DFT results

rhombohedral BeSTe3Zn3 (R3m, #160) by r2SCAN -> average electron effective mass 0.26 m₀
hexagonal CdCsSb (P63/mmc, #194) by MGGAC -> average electron effective mass 0.10 m₀